DFT results

cubic GaLuO$_{3}$ (#221)
functional: MACE-MPA-0 (machine-learned potential)
lowest zone-center optical phonon frequency (negative if imaginary): -178.7 cm-1

orthorhombic Hg$_{2}$Mg$_{2}$S$_{3}$Se (#35)
functional: MACE-MPA-0 (machine-learned potential)
remark: without LO-TO splitting
ω$_{max}$(Γ): 304 cm-1

tetragonal Bi$_{5}$Ir$_{5}$Ta$_{4}$ (#82)
functional: MACE-MPA-0+D3(BJ) (machine-learned potential)
remark: without LO-TO splitting
ω$_{max}$(Γ): 133 cm-1

tetragonal Al$_{3}$Co$_{3}$CuRu (#99)
functional: MACE-MPA-0 (machine-learned potential)
lowest zone-center optical phonon frequency (negative if imaginary): 98.74 cm-1